Calculated properties

zinc iron oxide Zn2Fe7O12 (I4_1/amd) by r²SCAN+U => shear modulus 71.2 GPa, elastic modulus 189 GPa, Poisson's ratio (μ) 0.33, calculated density 5.21 g/cc, bulk modulus (K) 182 GPa, universal anisotropy 0.55
erbium cobalt silicide ErCoSi2 (Cmcm) by DFT (r2SCAN) => shear modulus 64.6 GPa, elastic modulus 168 GPa, Poisson's ratio (μ) 0.30, calculated density 7.45 g/cc, bulk modulus (K) 136 GPa, universal anisotropy 0.21